{"compound": "tetragonal NbTe4(100) on an orthorhombic Na2PtO2(010) substrate", "method": "r2SCAN+rVV10", "shortest distance across the interface [Å]": 2.75, "interfacial dipole [eV]": 1.41}